{"formula": "amorphous indium gallium zinc oxide with an atomic ratio of In:Ga:Zn = 3:1:1", "case": "O atom (bonded to 1 In and 2 Ga; 3.74 Å from the defect) at interstitial H (charge -1; as H on metal; nearest metals In at 1.8 Å, Ga at 1.9 Å, In at 2.8 Å, In at 3.0 Å and In at 3.2 Å)", "xc": "r2SCAN", "remark": "such values missed their lab check; a learned potential made the glass; usually not the lowest form at this charge", "¹⁷O quadrupole coupling constant (C_Q) [MHz]": 5.10, "quadrupole asymmetry parameter η": 0.35}
{"formula": "amorphous Si3N4 with 4.3 NH2 and 4.3 NH per nm²", "case": "reaction AlH3(NMe3) → AlH3* + NMe3 (AlH3(NMe3) = trihydrido(trimethylamine)aluminium), 1.16 nm² cell", "xc": "optB88-vdW//r2SCAN+rVV10", "remark": "not checked against measurements; its edge-sharing tetrahedra may be unusually reactive; one patch of a glass that a learned potential made; the slab has a lower form", "reaction energy with the products still adsorbed, referenced to the separated reactants [eV]": -1.02, "reaction energy from the separated reactants to the separated products [eV]": -0.34, "reaction energy for desorption of the gaseous product [eV]": 0.68}
{"formula": "inward diffusion of N at the Si-terminated MnP-type RhSi(011) surface", "case": "axes b < a < c, 1.3 N atoms/nm², from its most stable site up to 2.15 Å deep to that 2.15 to 4.3 Å deep", "xc": "rev-vdW-DF2 + harmonic transition-state theory", "remark": "not checked against measurements; a whole plane shifted sideways, so it may depend on the slab's size", "decadic logarithm of the 200 °C rate coefficient in s⁻¹": -1.0, "decadic logarithm of the 300 °C rate coefficient in s⁻¹": 1.5, "decadic logarithm of the 400 °C rate coefficient in s⁻¹": 3.3}
{"formula": "Si(100)-(2×1) with 0.5 ML OH and 0.5 ML H (one of each on every dimer, OH all on one side of the row)", "case": "band of the Si-O stretch of O bonded to Hf and Si (mixed with the Hf-O stretch of O bonded to Hf and Si; one mode per cell) at the reacting site after the step O-H* + Hf(NEtMe)4 → O-Hf(NEtMe)3* + HNEtMe, in-plane cell area of 1.2 nm²", "xc": "rev-vdW-DF2", "remark": "the product may have lower forms", "mean internuclear distance r of the bonds taking part in the stretch [Å]": 1.654}
{"formula": "thermal ALD of Ru on Ru(0001) from RuO4, then HCOOH", "case": "doses: 10 Pa for 2 s then 100 Pa for 10 s, with 5 s purges", "xc": "a mean-field microkinetic model on rev-vdW-DF2 (worse than guessing on published processes)", "remark": "this model missed its lab check; no growth of Ru, with solid RuO2 favoured; that may be false, as this functional puts deposition too far uphill", "net areal density of Ru atoms added per cycle at 100 °C [atoms/nm²]": 0.00}
{"formula": "amorphous InGaZnO4 of low density (5.24 g/cm³)", "case": "O atom (bonded to 2 In and 1 Ga; 3.82 Å from the defect) at interstitial H (charge -1; as a hydroxyl; nearest metals Zn at 2.3 Å, Zn at 2.6 Å, In at 2.9 Å, In at 3.0 Å and In at 3.3 Å)", "xc": "r2SCAN", "remark": "not checked against measurements; a learned potential made the glass; metals trap two of the electrons, and in HSE06 such forms are almost never as stable as charge +1; without the cell's charged background, about 0.2 eV higher per unit of positive charge; with the core hole its sign may differ", "initial-state ΔBE(O 1s) vs. the O mean in the defect-free film [eV]": -0.61, "change in the atom's initial-state O 1s binding energy on introducing the defect [eV]": 0.07}
{"formula": "α-cristobalite SiO2(101) with 4.9 Si-CH3 per nm²", "case": "band of the symmetric C-H stretch of CH3 bonded to Si (8 modes per cell), in-plane cell area of 1.6 nm²", "xc": "PBEsol", "remark": "such values missed their lab check in r2SCAN+rVV10", "harmonic vibrational frequency (intensity-weighted average) [cm^-1]": 2960}
{"formula": "wet-chemical scission of the zirconium silicate model compound Zr(OH)3–OSi(OH)3 at its Zr–O bond by aqueous H2O2 along a pathway that conserves the O–O bond", "case": "1 M etchant, 3 more waters treated explicitly, bond from the metal to the incoming group forms first", "xc": "LC-ωPBE-D3(BJ)/SMD//B3LYP-D4", "remark": "this method missed its lab check; includes the metal's uptake of water; the metal may hold too few waters; forms with a further bridge, which can be much lower, were left out", "IM3 free energy (ΔG) measured from the separate reactants at 25 °C with a new group other than water attached to the metal before bond cleavage [kJ mol⁻¹]": -8.8, "G_rel of the 4th TS (Zr–O bond-breaking step, 25 °C, separated reactants as reference) [kJ mol⁻¹]": 6.4, "free energy of the product complex with respect to the isolated reactants at 25 °C [kJ mol⁻¹]": -2.5}
{"formula": "H-covered In0.5Ga0.5P(001)-2×2", "case": "reaction Al(CH3)3(g) + H* → Al(CH3)2* + CH4(g) (exchange with a surface group; the molecule's C atom bonds to the surface group's H atom, and the rest of the molecule stays on the surface) at a surface P atom, one H on each dimer, 1.28 nm² cell", "xc": "HSE06-D3(BJ)//r2SCAN+rVV10", "remark": "not checked against measurements; one random arrangement of the alloy", "energy of adsorption before reaction, with negative values for bound states [eV]": -1.34, "reaction energy from separated reactants to separated products [eV]": -1.10, "reaction energy ΔE, separated reactants → adsorbed products (before desorption) [eV]": -1.39, "energy cost of desorbing the gaseous product from the surface [eV]": 0.29}
{"formula": "monoclinic ZrO2", "sg": "P21/c", "case": "substitutional vanadium impurity at the Zr site", "xc": "DD-RSH-CAM", "nearest-neighbor V-O distance (charge state +1) [Å]": 1.67, "off-center displacement of V (charge state +1) [Å]": 0.24, "nearest-neighbor V-O distance (charge state 0) [Å]": 1.72, "off-center displacement of V (charge state 0) [Å]": 0.27, "nearest-neighbor V-O distance (charge state -1) [Å]": 2.02, "off-center displacement of V (charge state -1) [Å]": 0.07}
{"formula": "dissociative electron attachment to gas-phase MoS2 yielding S⁻ and MoS", "xc": "r2SCAN-D4//ωB97X-D3(BJ)", "remark": "not checked against measurements", "0 K thermochemical threshold energy [eV]": 2.63}
{"formula": "zinc-blende GaAs", "sg": "F-43m", "case": "As on the Ga site complexed with a Ga vacancy, global-minimum configuration found for each charge state", "xc": "DD-r2SCAN", "relaxation volume ΔV_rel of the -2 charge state, Fermi energy at the valence band edge [Å3]": -8.5, "relaxation volume for q = -2, E_F at the CBM [Å3]": -45.0, "slope of defect formation energy vs. (001) biaxial tensile strain, charge state -2, Fermi level at VBM [meV/%]": 46, "dE_f/dε for uniaxial stress ∥ [110] (ε > 0 in tension, q = -2, E_F = E_VBM, min. over orientations) [meV/%]": 15, "max ∂E_form/∂ε for [110] uniaxial stress, tension positive, maximum taken over orientations, charge state q = -2, ε_F = VBM [meV/%]": 30}